DFT results

| compound | symmetry | system | method | remark | total magnetization of the cell [μ_B] | maximum local spin moment [μ_B] |
|---|---|---|---|---|---|---|
| tausonite (SrTiO3) | - | Bi-on-Ti substitution, 1-in-8 replacement | PBEsol+U | doubtful | 0.407 | 0.093 |
| LuScSi2O7 | C2 | F substituting for O (site 3 of 4), 1 in 21 | RPBE | - | 1 | 0.364 |
| ScAlO3 | R-3 | neutral Sc monovacancy, 40-site supercell | DFT (PBEsol) | - | 3 | 0.470 |
| SnPS3 | - | Ga substituting for Sn in a sheet, 1 in 6 | DFT (PBE) | - | 1 | 0.289 |
| Ga2AlN3 | Cm | neutral N monovacancy (site 6 of 6), 36-site supercell | r2SCAN meta-GGA | - | 1 | 0.069 |
| ordered K0.5Rb0.5Au | Fm-3m | neutral Au monovacancy, 32-site supercell | r2SCAN meta-GGA | doubtful | 0.247 | 0.002 |
| matlockite-type BaFCl | P4/nmm | O substituting for F, 12.5% O | mBJ | - | 1 | 0.748 |
| ordered ZnSe0.25Te0.75 | R3m | Bi-on-Te substitution (site 3 of 3), 1-in-12 replacement | LAK | doubtful: the moment doesn't fit the electron count, so bands are partly filled on this k-mesh | 0.778 | 0.346 |